DFT results

## O-precovered Ru(10-15) (11.8 O per nm²) with adsorbed H2, supercell area of 1.35 nm²
RPBE//rev-vdW-DF2 results
remark: the same calculation in rev-vdW-DF2 missed its lab check on clean surfaces; the search may have missed a lower arrangement of the layer
adsorption energy (negative if bound): 0.14 eV

## SiH4 at the mono-H-terminated Si(111) surface, one H per topmost Si, molecular adsorption, coverage 0.87 nm⁻²
CCSD(T)-corrected RPA+rSE//r2SCAN+rVV10 results
remark: not checked against measurements
adsorption energy (negative if bound): -0.14 eV